{"formula": "clean (110)-oriented GaAs surface", "case": "surface As atom (bonded to 3 Ga, and to Zr of the adsorbate; 0.2 Å below the adsorbate-free surface's top heavy atom) beside intact adsorbed Zr(NMe2)4, adsorbate coverage of 0.74 per nm²", "xc": "r2SCAN+rVV10", "d_min(As–Ga) [Å]": 2.40, "maximum As–Ga bond length [Å]": 2.48, "distance from surface As to the bonded Zr atom of the adsorbate [Å]": 2.88}